{"compound": "Pb2ZrTiO6", "space_group": "P4mm", "method": "r2SCANh", "calculated Eg [eV]": 3.52}
{"compound": "GaLiSi₂Se₆", "space_group": "Cc, no. 9", "method": "HSEsol", "calculated Eg [eV]": 3.06}